Computed values

- gaseous Ta(OMe), name: methoxotantalum: binary-encounter-Bethe (BEB) theory on G0W0 levels//ωB97X-D3(BJ) (remark: not checked against measurements) total electron-impact ionization cross section at 50 eV 12.2 Å², total electron-impact ionization cross section at 70 eV 12.2 Å², total electron-impact ionization cross section at 100 eV 11.5 Å², total electron-impact ionization cross section at 200 eV 8.80 Å², total electron-impact ionization cross section at 500 eV 5.08 Å², total electron-impact ionization cross section at 1000 eV 3.07 Å²
- gaseous Mo(NtBu)Me2, name: (tert-butylimido)dimethylmolybdenum: binary-encounter-Bethe (BEB) theory on G0W0 levels//ωB97X-D3(BJ) (remark: not checked against measurements) total electron-impact ionization cross section at 50 eV 26.0 Å², total electron-impact ionization cross section at 70 eV 27.1 Å², total electron-impact ionization cross section at 100 eV 26.1 Å², total electron-impact ionization cross section at 200 eV 20.5 Å², total electron-impact ionization cross section at 500 eV 11.9 Å², total electron-impact ionization cross section at 1000 eV 7.18 Å²
- gaseous HfCp2Me, name: bis(cyclopentadienyl)(methyl)hafnium: binary-encounter-Bethe (BEB) theory on G0W0 levels//ωB97X-D3(BJ) (remark: not checked against measurements) total electron-impact ionization cross section at 50 eV 32.7 Å², total electron-impact ionization cross section at 70 eV 33.8 Å², total electron-impact ionization cross section at 100 eV 32.3 Å², total electron-impact ionization cross section at 200 eV 25.1 Å², total electron-impact ionization cross section at 500 eV 14.5 Å², total electron-impact ionization cross section at 1000 eV 8.72 Å²
- gaseous Si(NEt2)(OMe)2, name: (diethylamido)dimethoxosilicon: binary-encounter-Bethe (BEB) theory on G0W0 levels//ωB97X-D3(BJ) (remark: not checked against measurements) total electron-impact ionization cross section at 50 eV 25.4 Å², total electron-impact ionization cross section at 70 eV 27.0 Å², total electron-impact ionization cross section at 100 eV 26.4 Å², total electron-impact ionization cross section at 200 eV 21.1 Å², total electron-impact ionization cross section at 500 eV 12.4 Å², total electron-impact ionization cross section at 1000 eV 7.55 Å²
- gaseous Rh(MeCp)(C2H4)2, name: bis(ethylene)(methylcyclopentadienyl)rhodium: binary-encounter-Bethe (BEB) theory on G0W0 levels//ωB97X-D3(BJ) (remark: not checked against measurements) total electron-impact ionization cross section at 50 eV 33.4 Å², total electron-impact ionization cross section at 70 eV 34.8 Å², total electron-impact ionization cross section at 100 eV 33.6 Å², total electron-impact ionization cross section at 200 eV 26.5 Å², total electron-impact ionization cross section at 500 eV 15.5 Å², total electron-impact ionization cross section at 1000 eV 9.37 Å²
- gaseous Ta(NtBu)(NMe2)2, name: (tert-butylimido)bis(dimethylamido)tantalum: binary-encounter-Bethe (BEB) theory on G0W0 levels//ωB97X-D3(BJ) (remark: not checked against measurements) total electron-impact ionization cross section at 50 eV 36.5 Å², total electron-impact ionization cross section at 70 eV 38.2 Å², total electron-impact ionization cross section at 100 eV 36.8 Å², total electron-impact ionization cross section at 200 eV 28.9 Å², total electron-impact ionization cross section at 500 eV 16.8 Å², total electron-impact ionization cross section at 1000 eV 10.1 Å²
- gaseous Rh(acac)(C2H4)2, name: (acetylacetonato)bis(ethylene)rhodium: binary-encounter-Bethe (BEB) theory on G0W0 levels//ωB97X-D3(BJ) (remark: not checked against measurements) total electron-impact ionization cross section at 50 eV 33.7 Å², total electron-impact ionization cross section at 70 eV 35.7 Å², total electron-impact ionization cross section at 100 eV 34.9 Å², total electron-impact ionization cross section at 200 eV 28.0 Å², total electron-impact ionization cross section at 500 eV 16.6 Å², total electron-impact ionization cross section at 1000 eV 10.1 Å²
- gaseous HfCpH, name: (cyclopentadienyl)hydridohafnium: binary-encounter-Bethe (BEB) theory on G0W0 levels//ωB97X-D3(BJ) (remark: not checked against measurements; a ground state's spin is unsure; spin-contaminated; a structure keeps a stray imaginary mode) total electron-impact ionization cross section at 50 eV 18.2 Å², total electron-impact ionization cross section at 70 eV 18.5 Å², total electron-impact ionization cross section at 100 eV 17.5 Å², total electron-impact ionization cross section at 200 eV 13.4 Å², total electron-impact ionization cross section at 500 eV 7.71 Å², total electron-impact ionization cross section at 1000 eV 4.63 Å²
- gaseous YCl2, name: yttrium dichloride: binary-encounter-Bethe (BEB) theory on G0W0 levels//ωB97X-D3(BJ) (remark: not checked against measurements) total electron-impact ionization cross section at 50 eV 12.1 Å², total electron-impact ionization cross section at 70 eV 12.2 Å², total electron-impact ionization cross section at 100 eV 11.5 Å², total electron-impact ionization cross section at 200 eV 8.68 Å², total electron-impact ionization cross section at 500 eV 4.91 Å², total electron-impact ionization cross section at 1000 eV 2.93 Å²
- gaseous Mo(N2), name: (dinitrogen)molybdenum: binary-encounter-Bethe (BEB) theory on G0W0 levels//ωB97X-D3(BJ) (remark: not checked against measurements) total electron-impact ionization cross section at 50 eV 9.81 Å², total electron-impact ionization cross section at 70 eV 10.0 Å², total electron-impact ionization cross section at 100 eV 9.61 Å², total electron-impact ionization cross section at 200 eV 7.60 Å², total electron-impact ionization cross section at 500 eV 4.49 Å², total electron-impact ionization cross section at 1000 eV 2.73 Å²
- gaseous SiH2(SiMe3), name: dihydrido(trimethylsilyl)silicon: binary-encounter-Bethe (BEB) theory on G0W0 levels//ωB97X-D3(BJ) (remark: not checked against measurements) total electron-impact ionization cross section at 50 eV 17.7 Å², total electron-impact ionization cross section at 70 eV 18.0 Å², total electron-impact ionization cross section at 100 eV 16.9 Å², total electron-impact ionization cross section at 200 eV 12.7 Å², total electron-impact ionization cross section at 500 eV 7.16 Å², total electron-impact ionization cross section at 1000 eV 4.27 Å²
- gaseous FeH, name: iron monohydride: binary-encounter-Bethe (BEB) theory on G0W0 levels//ωB97X-D3(BJ) (remark: not checked against measurements) total electron-impact ionization cross section at 50 eV 4.78 Å², total electron-impact ionization cross section at 70 eV 5.06 Å², total electron-impact ionization cross section at 100 eV 5.11 Å², total electron-impact ionization cross section at 200 eV 4.49 Å², total electron-impact ionization cross section at 500 eV 2.97 Å², total electron-impact ionization cross section at 1000 eV 1.90 Å²
- gaseous RuEt, name: ethylruthenium: binary-encounter-Bethe (BEB) theory on G0W0 levels//ωB97X-D3(BJ) (remark: not checked against measurements; a species has a lower, rearranged form) total electron-impact ionization cross section at 50 eV 14.5 Å², total electron-impact ionization cross section at 70 eV 14.9 Å², total electron-impact ionization cross section at 100 eV 14.2 Å², total electron-impact ionization cross section at 200 eV 11.1 Å², total electron-impact ionization cross section at 500 eV 6.47 Å², total electron-impact ionization cross section at 1000 eV 3.91 Å²
- gaseous MnCp(NH2), name: amido(cyclopentadienyl)manganese: binary-encounter-Bethe (BEB) theory on G0W0 levels//ωB97X-D3(BJ) (remark: not checked against measurements) total electron-impact ionization cross section at 50 eV 17.8 Å², total electron-impact ionization cross section at 70 eV 18.8 Å², total electron-impact ionization cross section at 100 eV 18.5 Å², total electron-impact ionization cross section at 200 eV 15.0 Å², total electron-impact ionization cross section at 500 eV 9.05 Å², total electron-impact ionization cross section at 1000 eV 5.56 Å²
- gaseous Cr(C2Me2)(CO)4, name: (2-butyne)tetracarbonylchromium: binary-encounter-Bethe (BEB) theory on Hartree-Fock orbitals with an ωB97M-V threshold (remark: not checked against measurements) total electron-impact ionization cross section at 50 eV 19.8 Å², total electron-impact ionization cross section at 70 eV 22.0 Å², total electron-impact ionization cross section at 100 eV 22.4 Å², total electron-impact ionization cross section at 200 eV 19.0 Å², total electron-impact ionization cross section at 500 eV 11.8 Å², total electron-impact ionization cross section at 1000 eV 7.30 Å²
- gaseous WCp(NO), name: (cyclopentadienyl)(nitrosyl)tungsten: binary-encounter-Bethe (BEB) theory on G0W0 levels//ωB97X-D3(BJ) (remark: not checked against measurements; a ground state's spin is unsure; spin-contaminated) total electron-impact ionization cross section at 50 eV 21.3 Å², total electron-impact ionization cross section at 70 eV 22.3 Å², total electron-impact ionization cross section at 100 eV 21.6 Å², total electron-impact ionization cross section at 200 eV 17.1 Å², total electron-impact ionization cross section at 500 eV 10.1 Å², total electron-impact ionization cross section at 1000 eV 6.11 Å²
- gaseous ZrMe(OMe), name: methoxo(methyl)zirconium: binary-encounter-Bethe (BEB) theory on G0W0 levels//ωB97X-D3(BJ) (remark: not checked against measurements; a ground state's spin is unsure) total electron-impact ionization cross section at 50 eV 14.5 Å², total electron-impact ionization cross section at 70 eV 14.9 Å², total electron-impact ionization cross section at 100 eV 14.2 Å², total electron-impact ionization cross section at 200 eV 11.1 Å², total electron-impact ionization cross section at 500 eV 6.44 Å², total electron-impact ionization cross section at 1000 eV 3.89 Å²
- gaseous Pt(acac)2, name: bis(acetylacetonato)platinum: binary-encounter-Bethe (BEB) theory on G0W0 levels//ωB97X-D3(BJ) (remark: not checked against measurements) total electron-impact ionization cross section at 50 eV 37.6 Å², total electron-impact ionization cross section at 70 eV 40.1 Å², total electron-impact ionization cross section at 100 eV 39.4 Å², total electron-impact ionization cross section at 200 eV 31.9 Å², total electron-impact ionization cross section at 500 eV 19.1 Å², total electron-impact ionization cross section at 1000 eV 11.7 Å²
- gaseous HfI(NMe2), name: (dimethylamido)iodohafnium: binary-encounter-Bethe (BEB) theory on G0W0 levels//ωB97X-D3(BJ) (remark: not checked against measurements) total electron-impact ionization cross section at 50 eV 19.9 Å², total electron-impact ionization cross section at 70 eV 20.0 Å², total electron-impact ionization cross section at 100 eV 18.7 Å², total electron-impact ionization cross section at 200 eV 14.1 Å², total electron-impact ionization cross section at 500 eV 7.97 Å², total electron-impact ionization cross section at 1000 eV 4.76 Å²
- gaseous Ta(NtBu)(NH2), name: amido(tert-butylimido)tantalum: binary-encounter-Bethe (BEB) theory on G0W0 levels//ωB97X-D3(BJ) (remark: not checked against measurements) total electron-impact ionization cross section at 50 eV 22.8 Å², total electron-impact ionization cross section at 70 eV 23.5 Å², total electron-impact ionization cross section at 100 eV 22.5 Å², total electron-impact ionization cross section at 200 eV 17.5 Å², total electron-impact ionization cross section at 500 eV 10.2 Å², total electron-impact ionization cross section at 1000 eV 6.13 Å²
- gaseous HfCl(NH2)2, name: diamidochlorohafnium: binary-encounter-Bethe (BEB) theory on G0W0 levels//ωB97X-D3(BJ) (remark: not checked against measurements) total electron-impact ionization cross section at 50 eV 14.0 Å², total electron-impact ionization cross section at 70 eV 14.5 Å², total electron-impact ionization cross section at 100 eV 13.9 Å², total electron-impact ionization cross section at 200 eV 10.8 Å², total electron-impact ionization cross section at 500 eV 6.29 Å², total electron-impact ionization cross section at 1000 eV 3.79 Å²
- gaseous IrCp(NCMe), name: (acetonitrile)(cyclopentadienyl)iridium: binary-encounter-Bethe (BEB) theory on Hartree-Fock orbitals with an ωB97M-V threshold (remark: not checked against measurements) total electron-impact ionization cross section at 50 eV 21.1 Å², total electron-impact ionization cross section at 70 eV 22.4 Å², total electron-impact ionization cross section at 100 eV 21.9 Å², total electron-impact ionization cross section at 200 eV 17.6 Å², total electron-impact ionization cross section at 500 eV 10.4 Å², total electron-impact ionization cross section at 1000 eV 6.36 Å²
- gaseous MoMe(CO), name: carbonyl(methyl)molybdenum: binary-encounter-Bethe (BEB) theory on G0W0 levels//ωB97X-D3(BJ) (remark: not checked against measurements) total electron-impact ionization cross section at 50 eV 12.7 Å², total electron-impact ionization cross section at 70 eV 13.2 Å², total electron-impact ionization cross section at 100 eV 12.7 Å², total electron-impact ionization cross section at 200 eV 10.1 Å², total electron-impact ionization cross section at 500 eV 5.93 Å², total electron-impact ionization cross section at 1000 eV 3.60 Å²
- gaseous Zr(NH2)2, name: diamidozirconium: binary-encounter-Bethe (BEB) theory on G0W0 levels//ωB97X-D3(BJ) (remark: not checked against measurements; a ground state's spin is unsure; spin-contaminated) total electron-impact ionization cross section at 50 eV 12.5 Å², total electron-impact ionization cross section at 70 eV 12.6 Å², total electron-impact ionization cross section at 100 eV 11.9 Å², total electron-impact ionization cross section at 200 eV 9.16 Å², total electron-impact ionization cross section at 500 eV 5.28 Å², total electron-impact ionization cross section at 1000 eV 3.18 Å²